Computed values

Task: estimate the rVV10 result for HfZrSe2Te2 (P-3m1).
Answer: formation energy -1.04 eV per atom

Task: estimate the r²SCAN+D3(BJ) result for ordered In₀.₂Al₀.₈Sb (I4̄m2).
Answer: formation energy -0.22 eV per atom

Q: What does DFT-PBEsol give for BeZn₄S₄Te (R3m)?
A: The formation energy is -0.70 eV per atom.

Task: estimate the DFT-PBEsol result for PtSiS (Pca2₁).
Answer: formation energy -0.83 eV per atom

Task: estimate the DFT-r2SCAN result for Rb₂KInBr₄ (P2/m).
Answer: formation energy -1.76 eV per atom

Task: estimate the DFT (LDA) result for SrCa₃Pt (Pm3̄m).
Answer: formation energy -0.43 eV per atom

Task: estimate the SG4 result for Sc₂HfTe₄ (Cmmm).
Answer: formation energy -1.06 eV per atom

Q: What does DFT-r2SCAN give for SrNbNO₂ (P4mm)?
A: The formation energy is -2.58 eV per atom.

Task: estimate the DFT-PBEsol result for TiIr (Pmma).
Answer: formation energy -0.82 eV per atom

Task: estimate the DFT-PBEsol result for PbSiC (Imm2).
Answer: formation energy 0.96 eV per atom

Task: estimate the DFT-PBEsol result for B2AlInPAs3 (Cm).
Answer: formation energy 0.08 eV per atom

Task: estimate the vdW-DF2 result for W₂GeC (P6₃/mmc).
Answer: formation energy 0.31 eV per atom